DFT results

With DFT (r2SCAN), we obtain for Bi2MgO6 (Pbcn) a density ρ of 7.95 g/cm³, a formation energy with respect to competing phases of 73 meV per atom and a cohesive energy per atom of 3.92 eV/atom.

Calculations on KLiY2Ge2S6 (P21/m) with r²SCAN+rVV10 yield a density ρ of 3.38 g/cm³, a formation energy with respect to competing phases of 73 meV per atom and a cohesive energy per atom of 4.65 eV/atom.

With DFT (r2SCAN), we obtain for InAl3Sb4 (I-42m) a density ρ of 4.61 g/cm³, a formation energy with respect to competing phases of 3 meV per atom and a cohesive energy per atom of 3.18 eV/atom.

With DFT (r2SCAN), we obtain for Ce3Si3N (Cmcm) a density ρ of 5.61 g/cm³, a formation energy with respect to competing phases of 137 meV per atom, a cohesive energy per atom of 5.26 eV/atom and a total DOS at the Fermi energy of 1.09 per eV per atom.

Calculations on HgZnBeTe3 (C2221) with r²SCAN+rVV10 yield a density ρ of 6.53 g/cm³, a formation energy with respect to competing phases of 13 meV per atom and a cohesive energy per atom of 2.68 eV/atom.

Calculations on MnTi2N3 (I4/mmm) with DFT (r2SCAN) yield a density ρ of 5.64 g/cm³, a formation energy with respect to competing phases of 17 meV per atom, a cohesive energy per atom of 5.97 eV/atom and a total DOS at the Fermi energy of 0.34 per eV per atom.

With DFT (r2SCAN), we obtain for RbAgCuVS4 (Ama2) a density ρ of 3.64 g/cm³, a formation energy with respect to competing phases of -1 meV per atom and a cohesive energy per atom of 3.90 eV/atom.

With DFT (r2SCAN), we obtain for BaCa2H5F (P321) a density ρ of 3.07 g/cm³ and a cohesive energy per atom of 3.28 eV/atom.

Calculations on Nb15Mn16Si (Fm-3m) with DFT (r2SCAN) yield a density ρ of 8.53 g/cm³, a cohesive energy per atom of 4.76 eV/atom and a total DOS at the Fermi energy of 0.25 per eV per atom.

With DFT (r2SCAN), we obtain for Zr3TiN5 (Cm) a density ρ of 5.76 g/cm³, a formation energy with respect to competing phases of 47 meV per atom, a cohesive energy per atom of 6.87 eV/atom and a total DOS at the Fermi energy of 0.25 per eV per atom.

With r²SCAN+U, we obtain for Mg13Ni4TcO18 (P4/nmm) a density ρ of 4.62 g/cm³ and a formation energy with respect to competing phases of 79 meV per atom.

Calculations on NdBi15SbOSe10 (Pm) with r²SCAN+rVV10 yield a density ρ of 8.14 g/cm³, a formation energy with respect to competing phases of 79 meV per atom and a total DOS at the Fermi energy of 0.13 per eV per atom.

With DFT (r2SCAN), we obtain for PbSb2O6-type SrSb2O6 a density ρ of 5.42 g/cm³, a formation energy with respect to competing phases of -104 meV per atom and a cohesive energy per atom of 4.74 eV/atom.

With r²SCAN+rVV10, we obtain for La2SiF2 (P-3m1) a density ρ of 5.17 g/cm³, a formation energy with respect to competing phases of 90 meV per atom and a cohesive energy per atom of 5.69 eV/atom.

With DFT (r2SCAN), we obtain for Yb3Cd2As2Se2 (R-3m) a density ρ of 7.97 g/cm³, a formation energy with respect to competing phases of 32 meV per atom and a cohesive energy per atom of 3.50 eV/atom.

Calculations on Cu18BeO (R3m) with DFT (r2SCAN) yield a density ρ of 8.45 g/cm³, a formation energy with respect to competing phases of 75 meV per atom, a cohesive energy per atom of 4.06 eV/atom and a total DOS at the Fermi energy of 0.26 per eV per atom.

Calculations on Rb32AcTi7O31F (P1) with r²SCANh yield a density ρ of 4.03 g/cm³ and a formation energy with respect to competing phases of 18 meV per atom.

Experiment gives BaO (Fm-3m) a density of 6.09 g/cm³ (halite, calculated from molar volume) and a cohesive energy of 5.09 eV per atom. With r²SCAN+rVV10, we obtain for rock-salt BaO (Fm-3m) a density ρ of 6.06 g/cm³, a formation energy with respect to competing phases of -513 meV per atom and a cohesive energy per atom of 5.37 eV/atom.

With DFT (r2SCAN), we obtain for La3ZnO6 (Cmc2_1) a density ρ of 6.02 g/cm³, a formation energy with respect to competing phases of 89 meV per atom, a cohesive energy per atom of 6.05 eV/atom and a total DOS at the Fermi energy of 0.25 per eV per atom.

In the lab, CuSbS2 (Pnma) shows a density of 4.95 g/cm³ (chalcostibite). Calculations on chalcostibite CuSbS2 with rev-vdW-DF2 yield a density ρ of 4.96 g/cm³ and a formation energy with respect to competing phases of 0 meV per atom.

With r²SCAN+rVV10, we obtain for Ta37As5Se12 (P4mm) a density ρ of 13.56 g/cm³, a cohesive energy per atom of 7.05 eV/atom and a total DOS at the Fermi energy of 0.433 per eV per atom.

With r²SCAN+U, we obtain for RbLa7Cu16O32 (P2) a density ρ of 6.29 g/cm³ and a formation energy with respect to competing phases of 28 meV per atom.

With DFT (r2SCAN), we obtain for BaTa5Ru4 (P4/nmm) a density ρ of 11.14 g/cm³, a formation energy with respect to competing phases of 133 meV per atom, a cohesive energy per atom of 6.93 eV/atom and a total DOS at the Fermi energy of 0.46 per eV per atom.

With r²SCAN+U, we obtain for Lu2Ni2O7 (Fd-3m) a density ρ of 8.45 g/cm³ and a formation energy with respect to competing phases of 33 meV per atom.

With DFT (r2SCAN), we obtain for Hf4Pb2C3 (P-6m2) a density ρ of 12.53 g/cm³, a formation energy with respect to competing phases of 14 meV per atom, a cohesive energy per atom of 6.80 eV/atom and a total DOS at the Fermi energy of 0.24 per eV per atom.

Calculations on K2InNbO5 (Ima2) with DFT (r2SCAN) yield a density ρ of 4.17 g/cm³, a formation energy with respect to competing phases of 118 meV per atom and a cohesive energy per atom of 4.98 eV/atom.

Calculations on Th2Si3S (Cmcm) with DFT (LDA) yield a density ρ of 7.62 g/cm³, a formation energy with respect to competing phases of 76 meV per atom and a total DOS at the Fermi energy of 0.35 per eV per atom.

With DFT (r2SCAN), we obtain for Ti6GaC5Sb (P3m1) a density ρ of 5.59 g/cm³, a formation energy with respect to competing phases of 40 meV per atom, a cohesive energy per atom of 6.35 eV/atom and a total DOS at the Fermi energy of 0.22 per eV per atom.

Calculations on CaGeSCl (P-3m1) with DFT (r2SCAN) yield a density ρ of 2.86 g/cm³, a formation energy with respect to competing phases of 33 meV per atom and a cohesive energy per atom of 4.25 eV/atom.

With DFT (r2SCAN), we obtain for Zr5C4N (R-3m) a density ρ of 6.67 g/cm³, a formation energy with respect to competing phases of 10 meV per atom, a cohesive energy per atom of 7.58 eV/atom and a total DOS at the Fermi energy of 0.16 per eV per atom.

Calculations on RaSr2Ge2Si2Se (I4cm) with r²SCAN+rVV10 yield a density ρ of 4.89 g/cm³, a formation energy with respect to competing phases of 51 meV per atom and a cohesive energy per atom of 4.18 eV/atom.

With r²SCAN+rVV10, we obtain for Mg4ON2 (R3m) a density ρ of 2.73 g/cm³, a formation energy with respect to competing phases of 97 meV per atom and a cohesive energy per atom of 4.27 eV/atom.